the second transition state in the aqueous oxidation of the Si-Si bond of SiH2(OH)-SiH3 (a cluster model of silicon) by peracetic acid, 3 further explicit waters, etchant at 1 mol/L, multistep oxidation; at this point: Si-O forms, Si-Si breaks and O-O breaks by ωB97M-V/SMD//B3LYP-D4 => Wiberg bond order (WBO) of the silicon–silicon bond to the leaving group 0.78, IAO net charge q(Si) of the central atom 0.99 e, charge of the departing Si atom in the intrinsic atomic orbital basis 0.31 e
first intermediate in the aqueous cleavage of the Si-Si bond of Si(OSiH3)(SiH3)2-SiH3 (a cluster model of silicon under its native oxide) by F⁻, 3 further explicit waters, etchant at 1 mol/L, associative path; at this point: adduct by ωB97M-V/SMD//B3LYP-D4 => Wiberg bond order (WBO) of the silicon–silicon bond to the leaving group 0.95, IAO net charge q(Si) of the central atom 0.56 e, charge of the departing Si atom in the intrinsic atomic orbital basis 0.37 e, bond order (Wiberg) of the new Si–F linkage 0.30
intermediate in the aqueous oxidation of the Si-Si bond of Si(GeH3)2(OH)-SiH3 (a cluster model of SiGe) by H2O2, 3 further explicit waters, etchant at 1 mol/L, multistep oxidation; at this point: adduct by ωB97M-V/SMD//B3LYP-D4 => Wiberg bond order (WBO) of the silicon–silicon bond to the leaving group 0.93, IAO net charge q(Si) of the central atom 0.77 e, charge of the departing Si atom in the intrinsic atomic orbital basis 0.33 e
first intermediate in the aqueous cleavage of the Si-Si bond of SiH2(OH)-Si(SiH3)(GeH3)2 (a cluster model of SiGe) by F⁻, 3 further explicit waters, etchant at 1 mol/L, associative path; at this point: adduct by ωB97M-V/SMD//B3LYP-D4 => Wiberg bond order (WBO) of the silicon–silicon bond to the leaving group 0.89, IAO net charge q(Si) of the central atom 0.96 e, charge of the departing Si atom in the intrinsic atomic orbital basis -0.15 e, bond order (Wiberg) of the new Si–F linkage 0.37
second transition state in the aqueous cleavage of the Si-Si bond of Si(SiH3)F2-SiH3 (a cluster model of silicon) by water (helped by F⁻), 3 further explicit waters, etchant at 1 mol/L, associative path; at this point: Si-Si breaks by ωB97M-V/SMD//B3LYP-D4 => Wiberg bond order (WBO) of the silicon–silicon bond to the leaving group 0.08, IAO net charge q(Si) of the central atom 1.60 e, charge of the departing Si atom in the intrinsic atomic orbital basis -0.30 e
first transition state in the aqueous oxidation of the Si-Si bond of SiF-Si at a corner of a ten-atom cage cut from silicon and capped with H, as on a (111) face (a cluster model of silicon) by peracetic acid, 3 further explicit waters, etchant at 1 mol/L, multistep oxidation; at this point: Si-O forms and H transfer by ωB97M-V/SMD//B3LYP-D4 => Wiberg bond order (WBO) of the silicon–silicon bond to the leaving group 0.87, IAO net charge q(Si) of the central atom 0.66 e, charge of the departing Si atom in the intrinsic atomic orbital basis 0.12 e, Wiberg bond order of the Si–O bond being formed 0.21
the intermediate in the aqueous cleavage of the Si-Si bond of Si(OH)3-SiH3 (a cluster model of silicon) by HF2⁻, 4 further explicit waters, etchant at 1 mol/L, associative path; at this point: adduct by ωB97M-V/SMD//B3LYP-D4 => Wiberg bond order (WBO) of the silicon–silicon bond to the leaving group 0.87, IAO net charge q(Si) of the central atom 1.56 e, charge of the departing Si atom in the intrinsic atomic orbital basis 0.25 e, bond order (Wiberg) of the new Si–F linkage 0.45
the second transition state in the aqueous cleavage of the Si-Si bond of SiH2(OH)-Si(OH)3 (a cluster model of silicon) by HF, 3 further explicit waters, etchant at 1 mol/L, associative path; at this point: Si-Si breaks by ωB97M-V/SMD//B3LYP-D4 => Wiberg bond order (WBO) of the silicon–silicon bond to the leaving group 0.14, IAO net charge q(Si) of the central atom 1.41 e, charge of the departing Si atom in the intrinsic atomic orbital basis 0.92 e